First-principles data

compound & space group & case & method & remark & distance from the B atom to its nearest neighbour, Sb (charge +1) [Å] \\
\hline
GaAlSb2 & P-4m2 & interstitial B atom (B_i), alloy with an ordered atomic arrangement & DD-RSH-CAM & the guest may have taken a host atom's site & 2.35 \\